First-principles data

| crystal | symmetry | system | functional | remark | result |
|---|---|---|---|---|---|
| Hf2Nb2Se3STe4 | P1 | - | r2SCAN+D3(BJ) | - | enthalpy of formation -0.99 eV per atom |
| PtAu₅Ag₄ (101) surface | P4/mmm | 11.3 Å thick film | EAM (force field) | - | surface energy σ 1.23 J m⁻² |
| Ag2SnGeTe4 | Fmm2 | - | HSE06 | - | DOS near E_F (about ±0.4 eV) 0.059 states/eV per atom |
| TiNbMo₂ | F4̄3m | - | r2SCAN | - | cell length a 6.374 Å |
| ZrNiInSe₃ | Cmcm | substitutional Co on the Ni site, substitution level 1/6 | PBEsol+DMFT | - | largest long-lived d-shell local moment in the paramagnetic state 1.797 Bohr magnetons; largest instantaneous d-shell magnetic moment 1.985 Bohr magnetons |
| Sn₇GeTe₈ | Cm | - | r2SCAN+rVV10 | doubtful: it includes the strain energy of another functional's geometry | enthalpy of formation -0.23 eV per atom |
| zinc titanium nitride | Pna2₁ | substitutional vanadium on the Ti site, substitution level 1/8 | r2SCAN | - | cell length a 5.647 Å; unit-cell edge length b 6.506 Å; c-axis lattice parameter 5.187 Å; average of the 4 shortest interatomic distances from the doping site 1.881 Å; relative change in volume per atom -0.435 % |
| Ag₉Cu₃Sn₄ | Pm | - | r2SCAN+D3(BJ)-ATM | doubtful: the k-mesh, or the interpolation on it, may be too coarse | DOS near E_F (about ±0.4 eV) 0.274 states/eV per atom |
| K2BC3N3 | Fdd2 | (010) surface, 6.6 Å film | LDA | - | theoretical band-gap energy 2.49 eV |
| BaSr (001) surface | Fd3̄m | 9.6 Å thick film | HSE06 | doubtful | DOS near E_F (about ±0.2 eV) 1.160 states/eV per atom |
| TiAgZnIn | P4mm | Cd substituting for In, 1 in 8 | r2SCAN | - | substitutional energy 0.14 eV |
| V2ZnN | P63/mmc | neutral N-on-Zn antisite, 32-atom cell | vdW-DF3-opt1 | - | DOS near E_F (about ±0.4 eV) 0.658 states/eV per atom |
| Ba2SrRuO6 | I4/m | - | PBEsol | not the ground state | DOS near E_F (about ±0.4 eV) 0.405 states/eV per atom; spin polarization ratio near the Fermi energy 67.87 %; largest single-site spin moment (m_max) 1.052 Bohr magnetons |
| K₂MgCoH₆ (112̄0) surface | P3̄m1 | 11.5 Å thick film | HSE06 | doubtful: it includes the strain energy of another functional's geometry | surface energy σ 0.15 J m⁻² |
| Zr₂Co₃Si₄ | Cmce | - | PBEsol | - | enthalpy of formation -0.90 eV per atom |
| Cs₅KS₆ | Amm2 | - | PBEsol | doubtful | hole effective mass (harmonic mean over directions) 2.797 m₀ |